DFT results

Formula, System, Method, Remark, Energy with respect to surface-adsorbed H [eV]
H absorbed interstitially just under the (10-10) surface of Ru, "the most weakly bound atom of an adsorbed layer of 14.4 H atoms/nm² (10 per cell), with the others left on the surface, most stable site 2.15 to 4.3 Å deep", r2SCAN+rVV10 on rescaled rev-vdW-DF2 geometries, the same calculation in rev-vdW-DF2 missed its lab check on pure metals, 0.73